compound, system, method, remark, "core-level C 1s binding-energy shift (relative to C bonded to H, O and 2 C in gaseous iPrOH) [eV]", "initial-state part of the C 1s shift (relative to C bonded to H, O and 2 C in gaseous iPrOH) [eV]", "final-state (screening) part of the C 1s shift (relative to C bonded to H, O and 2 C in gaseous iPrOH) [eV]"
"(-111)-oriented monoclinic HfO2 with a hydroxylated surface holding 2.3 terminal OH, 2.3 bridged OH and 2.3 H2O per square nanometre", "C atom (bonded to H, O and 2 C) of intact adsorbed iPrOH, surface coverage 0.76 nm⁻²", r2SCAN ΔSCF on r2SCAN+rVV10 geometries, not checked against measurements, -0.37, 0.88, -1.25